Computed values

PBEsol gives Rb₂KNaCu₂As₂ (space group Pm) a longitudinal speed of sound in a polycrystal of 2.882 km/s, a transverse speed of sound in a polycrystal of 1.488 km/s and an elastic Debye temperature of 164.2 K. r2SCAN gives CdSb₂ (space group P3̄m1) a lattice constant a of 4.199 Å and a lattice constant c of 5.549 Å. N12 gives RaWF₆ (112̄0) (space group R3̄m) (7.6 Å thick) a density of states within about 0.2 eV of the Fermi level of 1.713 states/eV per atom. HSE06 predicts that Pb substituting for Sb (7-fold site) in Ba5Sb4 (space group P21/c) (1 in 16) has a substitution energy of 2.01 eV.